Simulation summary

With GGA-PBEsol, we obtain for a neutral Zr-on-Ag antisite defect (Zr_Ag) (site 2 of 2) in Cs2Ag2ZrS3Se (P1, no. 1) (pure-element reservoirs, 36-atom supercell) an E_f of 0.02 eV.

Calculations on a neutral missing Ga atom (v_Ga) (8-fold site) in Sr2MgPt4Ga3 (P-4m2, no. 115) (pure-element reservoirs, 40-atom supercell) with PET-MAD-S 1.6 (machine-learned potential) yield an E_f of 2.10 eV.